SnZr2Se6 in No. 12 | BEEF-vdW | formation energy from the elements: -0.97 eV per atom
BiHgP in No. 160 | DFT-r2SCAN (remark: doubtful: it relaxed to a cell whose proportions differ from the given one's by over 8%) | formation energy from the elements: 0.15 eV per atom
Ni5Cr in No. 123 | MACE-MPA-0 (machine-learned potential) | formation energy from the elements: 0.02 eV per atom
MgPb5SeTe5 in No. 156 | DFT-PBEsol | formation energy from the elements: -0.47 eV per atom
CdSn2O2Br2 in C2/m | DFT (LDA) | formation energy from the elements: -1.49 eV per atom
IrTi7 in Fmmm | DFT-r2SCAN | formation energy from the elements: -0.17 eV per atom
RbKPb2Bi2 in P3m1 | r2SCAN+SOC | formation energy from the elements: -0.38 eV per atom
LiHg2TlTe4 in I-42m | DFT-HSE06 | formation energy from the elements: -0.42 eV per atom